Calculated properties

- NbOCl$_2$ (C2): r²SCAN band gap E$_g$ neglecting spin-orbit coupling (r2SCAN) 1.10 eV